Calculated properties

At the DFT-PBEsol level, Mn2IrCo2PtAl2 in P-4m2 shows a bulk modulus K of 217 GPa. At the PET-OMat-S (machine-learned potential) level, CrPt₁₂Zn₃ in P4/mmm shows a bulk modulus K of 172 GPa.